First-principles data

SrSn2Cl6·5H2O (C2/c), V_O, site 4e at 0 0.22 0.25, in equilibrium with the phases into which the crystal would decompose by r2SCAN+rVV10 with HSE06 band edges (remark: further charges may be stable) -> formation energy with Fermi level at valence band top (charge +2) -1.35 eV, formation energy with Fermi level at valence band top (charge 0) 0.91 eV
Ca2S5Sn2 (Cmc21), (100) slab, Ca2S5Sn2-terminated, with Ca2S5Sn2 beneath by r2SCAN+rVV10 -> outer atoms move out from slab middle (Ca) -0.40 Å
S4Y2Zn (Pnma), N_S, site 4c at 0.41 0.25 0.27 by r2SCAN with HSE06 band edges -> emission width at 300 K (electron capture at charge 0) 0.44 eV
Eu2O12W3 (C2/c), (001) slab, O-terminated, with WO beneath, from the bulk band edges by r2SCAN meta-GGA -> ionization potential 7.61 eV